Calculated properties

1. B2 MgTl: DFT (PBEsol) net spin moment 0.00 Bohr magnetons per atom
2. CsTa3SnSb4 in P6/mmm: r2SCAN+rVV10 net spin moment 0.00 Bohr magnetons per atom
3. InF3 in R-3c: r2SCAN+rVV10 net spin moment 0.00 Bohr magnetons per atom
4. CaYS$_{2}$ in P4/nmm: DFT (r2SCAN) net spin moment 0.00 Bohr magnetons per atom
5. PrPt in Cmcm: DFT (PBEsol) (remark: 4f moments left out) net spin moment 0.00 Bohr magnetons per atom
6. rhombohedral gadolinium oxide fluoride: DFT (r2SCAN) net spin moment 0.00 Bohr magnetons per atom
7. TlScTe$_{2}$ in R$\bar{3}$m: r2SCAN+rVV10 net spin moment 0.00 Bohr magnetons per atom
8. GdCu in Cmcm: DFT (r2SCAN) net spin moment 0.00 Bohr magnetons per atom
9. Rb3TlCl4 in Im-3m: r2SCAN+rVV10 net spin moment 0.00 Bohr magnetons per atom
10. Hf$_{5}$CuGe$_{3}$ in P6$_{3}$/mcm: DFT (r2SCAN) net spin moment 0.00 Bohr magnetons per atom
11. NiPtSn$_{2}$ in P$\bar{6}$m2: DFT (r2SCAN) net spin moment 0.00 Bohr magnetons per atom
12. Cu$_{3}$FeSe$_{4}$ in P$\bar{4}$3m: DFT (r2SCAN) net spin moment 0.38 Bohr magnetons per atom
13. ZrTi2Ge in Cmcm: DFT (r2SCAN) net spin moment 0.00 Bohr magnetons per atom
14. AuBe5-type ZrNi$_{5}$ in F$\bar{4}$3m: DFT (PBE) net spin moment 0.10 Bohr magnetons per atom
15. C16 Zr2Ni in I4/mcm: DFT (r2SCAN) net spin moment 0.00 Bohr magnetons per atom
16. palladium(IV) oxide in Pnnm: DFT (r2SCAN) net spin moment 0.00 Bohr magnetons per atom
17. KMg2Pt in Cmcm: r2SCAN+rVV10 net spin moment 0.00 Bohr magnetons per atom
18. Mo$_{5}$Si$_{2}$N$_{8}$ in P$\bar{6}$m2: DFT (r2SCAN) net spin moment 0.00 Bohr magnetons per atom
19. ThReSi in P4/nmm: DFT (PBE) net spin moment 0.00 Bohr magnetons per atom
20. BaYSnS in Cmcm: DFT (r2SCAN) net spin moment 0.00 Bohr magnetons per atom
21. LuPt2Si2 in C2/m: DFT (PBEsol) net spin moment 0.00 Bohr magnetons per atom
22. NbCu$_{2}$P$_{2}$ in P$\bar{3}$m1: DFT-LDA net spin moment 0.00 Bohr magnetons per atom
23. orthorhombic calcium zirconium trioxide in Pnma: r2SCAN+rVV10 net spin moment 0.00 Bohr magnetons per atom
24. BaLa$_{5}$In$_{2}$ in P4/mmm: r2SCAN+rVV10 net spin moment 0.10 Bohr magnetons per atom